With r2SCAN with semicore states, we obtain for an O atom (bonded to 1 Ga and 3 Zn at 1.83 to 2.24 Å) in amorphous phase of InGaZnO4 (270 K/ps quench) (defect-free, quenched sample 3) (remark: such values missed their lab check; a learned potential made the glass) a ¹⁷O C_Q of -3.10 MHz.